DFT results

formula, system, method, remark, result
vacuum-separated ZrO2 (111) slab containing 8 cation planes and constructed from the nonpolar orthorhombic structure (space group Pbcn), "indices based on a 5.0 × 5.6 × 5.2 Å unit cell, bare surfaces", LDA on r2SCAN+rVV10 geometries, not checked against measurements; the Pbcn crystal isn't quite a minimum; it may have no barrier to the lower form; only metastable, E_surf (mean of both faces) 1.46 J/m²; energy difference E − E_m (m: bulk monoclinic P21/c phase) 471.7 meV per cation; abs(E_vac(top face) − E_vac(bottom face)) 0.01 eV
GeCl4 adsorbate on the clean (110) surface of tungsten, "coverage 0.88 per nm², reacted: split into GeCl (on W) and 3 × Cl (on W), 3 Ge-Cl bonds opened", vdW-DF2, -, "shortest interfacial Ge-W bond, adsorbate Ge to substrate W 2.54 Å"